First-principles data

| Compound | Symmetry | Theory | Result |
|---|---|---|---|
| tetragonal calcium rhodium gallium germanide (Ca2Rh4Ga3Ge) | P-4m2, tetragonal | r2SCAN | rigidity modulus 30.7 GPa; Young's modulus (Y) 84.6 GPa; Poisson's ratio σ 0.38; density ρ 7.11 g cm⁻³; bulk modulus B 117 GPa; universal anisotropic index 0.11 |
| orthorhombic calcium palladium arsenide (CaPdAs2) | Cmcm, orthorhombic | r2SCAN | L* 76; CIE a* 3; CIELAB b* (+ yellow, − blue) 12; CIE 1976 a,b chroma 12 |